Computed values

LDA run on CrCo₄Ga₃ in P4/mmm, P = 12 GPa finished: density of states within about 0.2 eV of the Fermi energy = 0.743 states/eV per atom, spin polarisation near the Fermi level = 51.44 %, highest spin magnetic moment among all atomic sites = 1.353 μ_B, magnetocrystalline anisotropy per atom (positive favours an easy axis over an easy plane) = 0.036 meV atom⁻¹, magnetocrystalline anisotropy energy density (positive for an easy axis) = 0.543 MJ/m³, orbital magnetic moment of the most magnetic element = 0.005 μ_B
LDA run on Nb₂Pd in P4/nmm finished: density of states within about 0.2 eV of the Fermi energy = 0.855 states/eV per atom